Simulation summary

| Compound | Space group | System | Theory | Result | experiment |
|---|---|---|---|---|---|
| ZnSn₂Te | R3m, No. 160 | - | HSE | computed energy band gap 0.62 eV | - |
| Sc3BiN | Pm-3m | (110) surface | r²SCAN | surface energy γ 1.06 J/m2 | - |
| CsGaSCl₂(0 0 1) | Pnma, No. 62 | - | r²SCAN | surface energy γ 0.09 J/m2 | - |
| indium orthovanadate | Cmcm, No. 63 | - | r2SCAN+U | mass per unit volume 4.69 g/cm3; formation energy with respect to competing phases -44 meV per atom | InVO4 (phase not stated): density 4.61 g/cm³ (crystalline phase) |
| orthorhombic praseodymium scandium oxide | - | - | r²SCAN | formation energy -3.79 eV/atom | - |
| Ba2CuAu | P63/mmc | - | r²SCAN | modulus of rigidity 7 GPa; Young's modulus 19 GPa | - |
| KNaLi2Mg2Si2S8 | P-4 | temperature: 300 | r2SCAN+rVV10 | lattice contribution to the c-axis thermal conductivity at 300 K from Boltzmann transport theory at the r2SCAN level 0.81 W/(m·K) | - |
| CaCo4Sn2Sb10 | P1 | temperature: 300, bands: hse06, carriers: electrons, doping: 19 | strained cells' stresses (r2SCAN+rVV10) | longitudinal elastic constant supplied to AMSET 178 GPa | - |
| TiPd₅Hg₂ | I4/mmm, No. 139 | - | Eliashberg theory (on r2SCAN's linear response, with PBEsol's spin-orbit correction) | Sommerfeld coefficient γ (r2SCAN, SOC-corrected where applicable) 10.72 mJ/(mol K²); anisotropic Migdal–Eliashberg critical temperature Tc (r²SCAN, SOC-corrected where applicable) 0.0 K; λep (r2SCAN, with any SOC correction) 0.32; Tc (iso. Eliashberg, r2SCAN, incl. any SOC correction) 0.0 K; electron–phonon coupling constant times mean square phonon energy 59 meV²; logarithmic average phonon frequency ω_log in r2SCAN, including any spin-orbit correction 10.4 meV | - |
| MnCu₃ | P4/mmm, No. 123 | - | r²SCAN | resistivity × mean free path (ρλ) 11.9 10⁻¹⁶ Ω m²; ρ × λ (best axis) 9.3 10⁻¹⁶ Ω m²; (ρλ)_max (worst axis) 27.9 10⁻¹⁶ Ω m²; charge-current spin polarization Pj (majority spin positive) 0.00 % | - |
| Sr₂HfO₄ | Pbca, No. 61 | - | r²SCAN | mass per unit volume 6.51 g/cm3; formation energy with respect to competing phases 13 meV per atom; atomization energy per atom 6.49 eV/atom | - |
| W3B2C | Cmcm | - | r2SCAN+D4 | incompressibility 329 GPa | - |